Calculated properties

r2SCAN on r2SCAN+rVV10 geometries run on amorphous HfO2 surface at a coverage of 6.7 OH per nm², F atom (bonded to W, and to Hf of the surface) of intact adsorbed WF6, adsorbate coverage of 0.84 per nm² (remark: one small patch, and a learned potential made the glass; partly dissociated, with a bond stretched by over 18%; a bond of the surface opens) finished: Bader atomic charge q(F) in the electronic ground state = -0.73 e, final-state partial charge on F from Bader analysis, including the charge of the core hole = -0.02 e, adsorbate Bader electron gain in the core-hole state (overstates charge transfer) = 0.16
r2SCAN on r2SCAN+rVV10 geometries run on bare amorphous Al2O3, F atom (bonded to H, and to Al of the surface; donating an H bond to O) of intact adsorbed HF, coverage 0.90 per nm² (remark: one small patch, and a learned potential made the glass; at best metastable, as a reacted form is lower) finished: Bader atomic charge q(F) in the electronic ground state = -0.84 e, final-state partial charge on F from Bader analysis, including the charge of the core hole = -0.04 e, adsorbate Bader electron gain in the core-hole state (overstates charge transfer) = 0.19
r2SCAN run on alpha-quartz SiO2, N–F complex (N_O–F_i), charge 0, atom: F with 1 N at 1.45 Å, part of the defect finished: ground-state q_Bader(F) = -0.40 e